Calculated properties

SiGeC2 [P-4m2], neutral C vacancy (next to 4 Ge), 32-atom cell, from the pure elements / DFT-PBEsol / ΔEf: 2.19 eV